{"compound": "cubic Pt3Cd", "space_group": "Pm-3m, No. 221", "system": "under biaxial strain of +1.6% in the (001) plane", "method": "HSE06", "volume [Å³/atom]": 16.1}